Computed values

Formula	Space group	Functional	Remark	Energy of mixing from Ga2Al2As3Sb and Ga2In2As3Sb in the Pmm2 structure [meV/atom]
orthorhombic Ga2AlInAs3Sb	No. 25	PBE+D3(BJ)	doubtful: it includes the strain energy of another functional's geometry	-0.683